Computed values

| formula | symmetry | theory | electron effective mass m* [mₑ] | measured |
|---|---|---|---|---|
| C9H9NO2 | P-1 | r2SCAN+rVV10 | 2.50 | - |
| Cs2Sc2PaSe6 | C2/m | r2SCAN+rVV10 | 1.30 | - |
| Rb2NaSnOF5 | I4mm | r²SCAN | 0.59 | - |
| LiLa2PuS5 | Cmc21 | r²SCAN | 0.61 | - |
| Na2Cd(SO4)2·4H2O | P21/c | r²SCAN | 0.58 | - |
| Ag2S | P4/nmm | r2SCAN+rVV10 | 0.19 | Ag2S (β): electron mass 0.23 m_e |
| C4H12F6N2Si | C2/c | r2SCAN+rVV10 | 1.10 | - |
| RbPaBi2 | R-3m | r2SCAN+rVV10 | 14.00 | - |
| HP-Bi2O3 | - | r²SCAN | 0.34 | - |
| Ba4Te3S | P2/c | r2SCAN+rVV10 | 0.41 | - |
| KTbHgBr6 | P-31c | r2SCAN+rVV10 | 1.10 | - |
| Rb3CeSc2Se6 | C2/m | r2SCAN+rVV10 | 0.86 | - |
| Rb2Sn(PO4)2 | P-3 | r²SCAN | 0.61 | - |
| Li2BeGeO4 | I-4 | r²SCAN | 0.54 | - |
| Rb2Nd2PaSe6 | C2/m | r2SCAN+rVV10 | 1.60 | - |
| Rb2Zn(CO3)2 | C2/m | r²SCAN | 0.90 | - |
| K3OI | Pm-3m | r2SCAN+rVV10 | 0.36 | - |
| LaSCl | P2_1/c | r2SCAN+rVV10 | 2.10 | - |
| NaMnTiS3 | P-1 | r²SCAN | 1.20 | - |
| Ac3ScP2N6 | P-3m1 | r²SCAN | 0.69 | - |
| LiHgRhF6 | P-31c | r²SCAN | 2.20 | - |
| LiNbTeO6 | R3 | r²SCAN | 0.69 | - |
| LiPb2B5O10 | P2_1/m | r²SCAN | 0.74 | - |
| Na4NpO5 | I4/m | r²SCAN | 6.80 | - |
| SrMnO3 | C2/m | r2SCAN+U | 3.10 | - |
| DyTmAg2Se4 | Cmm2 | r²SCAN | 0.48 | - |
| trirutile LiNbWO6 | - | r²SCAN | 1.90 | - |
| V3S4 | C2/m | HSE | 0.74 | - |
| BiCdS2Cl | Pnma | r²SCAN | 0.42 | - |
| FeZrTaO6 | P4_2nm | r2SCAN+U | 12.00 | - |
| Na3ScCr2O6 | C2/m | r2SCAN+U | 4.70 | - |
| C6H5N2NaO6 | C2 | r2SCAN+rVV10 | 16.00 | - |